DFT results

formula; space group; case; theory; result
TaVIr10; Imm2; +1.2% biaxial strain in the (001) plane; DFT-r2SCAN; "maximum first-shell bond length around tantalum 2.818 Å; lattice strain perpendicular to the (001) planes -0.912 %"
Rh6CoNiAl8; I4/mmm; -; DFT-r2SCAN; average volume per atom 13 Å^3/atom
WNb2O6; C2; on the lattice of WTi2O6; DFT-HSE06; calculated VBM–CBM gap 0.0 eV
Cs3MoO3Br3; R3; -; SCAN; calculated minimum direct band gap 3.103 eV